Calculated properties

Formula & Space group & Method & Result \\
\hline
SmAuBi2 & P4/nmm & r2SCAN+rVV10 & average QTAIM atomic volume of Sm 19.7 Å³; average QTAIM atomic volume of Au 23.5 Å³; average QTAIM atomic volume of Bi 30.7 Å³ \\
ordered Ta$_{0.5}$Nb$_{0.5}$CuAl & #38 & DFT-r2SCAN & average QTAIM atomic volume of Ta 17.7 Å³; average QTAIM atomic volume of Nb 16.1 Å³; average QTAIM atomic volume of Cu 15.7 Å³; average QTAIM atomic volume of Al 10.4 Å³ \\
Cu$_4$Rh$_2$Ca & #139 & DFT-r2SCAN & average QTAIM atomic volume of Ca 12.2 Å³; average QTAIM atomic volume of Rh 17.5 Å³; average QTAIM atomic volume of Cu 13.7 Å³ \\
Ti4Mn3Ir & Pmmm & DFT-r2SCAN & average QTAIM atomic volume of Ti 9.8 Å³; average QTAIM atomic volume of Mn 16.2 Å³; average QTAIM atomic volume of Ir 22.3 Å³ \\